First-principles data

We ran rev-vdW-DF2 on the reaction CuCl* + Al* → AlCl* + Cu* on Cu(111) (remark: this method missed its lab check; the saddle is only one stage's, and another may be higher; a lower minimum lies just before the saddle; DFT didn't follow the whole path; the top lies below the separated reactants or products) and found that its E<sub>act</sub> vs. separately adsorbed reactants is -0.21 eV.
We ran rev-vdW-DF2 on the reaction MoCp2Cl* + Al(CH3)3Cl* → Mo(CH3)Cp2Cl* + Al(CH3)2Cl* on Mo(110) (remark: this method missed its lab check; a pose with a barely broken bond is lower; close to its periodic image, so may depend on the cell's size; the barrier may be far too high, as the path may not begin at the reactant's lowest pose; only an estimate, as no saddle converged) and found that its E<sub>act</sub> vs. separately adsorbed reactants is 2.19 eV.